Calculated properties

When an O atom (bonded to 1 In and 3 Zn; 3.10 Å from the defect) at an O vacancy holding two H (charge +2; as one H on metal and a hydroxyl; the missing O was bonded to 4 Zn; nearest metals Zn at 1.8 Å, Zn at 2.1 Å, Zn at 2.7 Å, Zn at 2.9 Å and Ga at 3.5 Å) in amorphous phase of In-Ga-Zn-O with 1:3:6 cation stoichiometry is calculated with HSE06 on r²SCAN geometries (remark: such values missed their lab check; a learned potential made the glass), the ¹⁷O quadrupolar coupling constant C_Q is -1.83 MHz.
When an O atom (bonded to 4 Zn; 3.04 Å from the defect) at an O vacancy (charge +2; the missing O was bonded to 4 Zn; nearest metals Zn at 2.1 Å, Zn at 2.4 Å, Zn at 2.6 Å, Zn at 3.0 Å and Ga at 3.2 Å) in amorphous Ga-Zn oxide (Ga:Zn = 1:5) is calculated with LAK on r²SCAN geometries (remark: such values missed their lab check; a learned potential made the glass; includes a lasting rearrangement of the glass; the sign means little, as η is near 1), the ¹⁷O quadrupolar coupling constant C_Q is -2.62 MHz.
We ran LAK on r²SCAN geometries on an O atom (bonded to 3 In and 1 Ga; 3.09 Å from the defect) (the lower in coupling of 2 such) at interstitial H (charge +1; as a hydroxyl; nearest metals Ga at 2.4 Å, In at 2.6 Å, Ga at 2.7 Å, Ga at 3.1 Å and Ga at 3.2 Å) in amorphous phase of In-Ga-Zn-O with 3:2:1 cation stoichiometry (remark: such values missed their lab check; a learned potential made the glass; includes a lasting rearrangement of the glass) and found that its ¹⁷O quadrupolar coupling constant C_Q is -0.96 MHz.
We ran LAK on r²SCAN geometries on an O atom (bonded to 3 Ga; 3.68 Å from the defect) at an O vacancy holding two H (charge +2; as one H on metal and a hydroxyl; the missing O was bonded to 3 Ga; nearest metals Ga at 1.8 Å, Ga at 1.8 Å, Ga at 2.5 Å, Ga at 3.3 Å and Ga at 3.4 Å) in amorphous Ga-Zn oxide (Ga:Zn = 5:1) (remark: such values missed their lab check; a learned potential made the glass) and found that its ¹⁷O quadrupolar coupling constant C_Q is 4.87 MHz.
When an O atom (bonded to 2 In and 1 Ga; 3.16 Å from the defect) at an O vacancy holding two H (charge +2; as one H on metal and a hydroxyl; the missing O was bonded to 1 In and 2 Ga; nearest metals Ga at 1.9 Å, In at 2.2 Å, Ga at 2.5 Å, Ga at 2.8 Å and Ga at 3.6 Å) in amorphous In-Ga-O with In:Ga = 1:2 is calculated with r2SCAN meta-GGA (remark: such values missed their lab check; a learned potential made the glass), the ¹⁷O quadrupolar coupling constant C_Q is 4.39 MHz and the quadrupole asymmetry parameter η is 0.89.
We ran HSE06 on r²SCAN geometries on an O atom (bonded to 4 Zn; 3.46 Å from the defect) at an O vacancy holding one H (charge -1; as H on metal; the missing O was bonded to 2 In and 1 Zn; nearest metals In at 1.8 Å, In at 1.9 Å, Zn at 2.2 Å, Ga at 3.3 Å and Zn at 3.5 Å) in InGaZnO4 quenched into the amorphous state at 3 K ps⁻¹ (remark: such values missed their lab check; a learned potential made the glass; it may ionize in a larger cell; metals trap two of the electrons, and in HSE06 such forms are almost never as stable as charge +1) and found that its ¹⁷O quadrupolar coupling constant C_Q is -1.42 MHz.
When an O atom (bonded to 1 In and 2 Ga at 1.88 to 2.08 Å) in amorphous phase of In-Ga-Zn-O with 2:3:1 cation stoichiometry (melt-quench model no. 8, without defects) is calculated with r2SCAN meta-GGA (remark: such values missed their lab check; a learned potential made the glass), the ¹⁷O quadrupolar coupling constant C_Q is 3.44 MHz and the quadrupole asymmetry parameter η is 0.51.
When an O atom (neighbours Zn at 1.95 Å (which has 4 O), Zn at 1.98 Å (4 O), Zn at 2.01 Å (4 O), Zn at 2.02 Å (3 O); 3.26 Å from the defect) at an O vacancy (charge 0; the missing O was bonded to 4 Zn; nearest metals Zn at 1.5 Å, Zn at 1.6 Å, Zn at 1.9 Å, Zn at 2.2 Å and Zn at 3.1 Å) in amorphous Ga-Zn oxide (Ga:Zn = 1:2) is calculated with HSE06 on r²SCAN geometries (remark: such values missed their lab check; a learned potential made the glass), the ¹⁷O quadrupolar coupling constant C_Q is 3.67 MHz and the quadrupole asymmetry parameter η is 0.81.